Q: What does transition-state theory on optB88-vdW//r2SCAN+rVV10 give for the reaction MoCl5 → MoCl4* + Cl* at a full inhibitor layer of pentanenitrile (bound by BuCN → C5H8N* + ½ H2; 2.6 per nm²) on pristine Mo(110) (1.54 nm² surface unit cell, gas-phase pressure of 10 Pa) (remark: not checked against measurements; other bonds change too; the product can fall back, so it assumes a further step that takes 1 s; with estimated vibrations)?
A: The log10 of the net turnover frequency in s⁻¹ at 250 °C, neglecting competing reactions is 3.8, the log10 of the net turnover frequency in s⁻¹ at 400 °C, neglecting competing reactions is 0.0 and the log10 of the net turnover frequency in s⁻¹ at 550 °C, neglecting competing reactions is -2.6.